First-principles data

formula	space group	case	theory	remark	vacuum work function [eV]
MnCoPtNi	-	(110) film, about 8 Å thick (on the ordered crystal's own axes), with W for the outermost Mn	PBE	-	5.13
NbMoS<sub>2</sub>Se<sub>2</sub>	No. 6	isolated sheet, 2 layers	PBE+D3(BJ)	-	5.68
Ta2TiC3	Immm	(001) surface, 4.7 Å film	PBEsol	-	3.95
Ti2Ni2GeSi	Pmn21	(100) surface, 5.6 Å film	PBE	-	4.50
ThPd	Pnma	(001) surface, 14.5 Å film	rVV10	-	3.39
Sc<sub>3</sub>In	-	thin (111)-oriented layer, about 8 Å thick	LDA	-	3.96
ZnSiCS	No. 160	isolated sheet, 3 layers	PBE+D3(BJ)	doubtful	3.79
RuGe<sub>2</sub>	-	thin (111)-oriented layer, about 14 Å thick, with Ag for the outermost Ge	LDA	-	4.42
FeB-type titanium monosilicide (010)	-	7.2 Å film	LDA	-	4.21
NaLaAg<sub>2</sub>Zn<sub>2</sub> (010)	No. 8	4.7 Å film	PBEsol	-	3.50
PdSeS (010)	No. 29	17.6 Å film	PBEsol	-	4.40
gamma′-Cu<sub>3</sub>Al (100)	-	8.3 Å film	PBEsol	-	4.88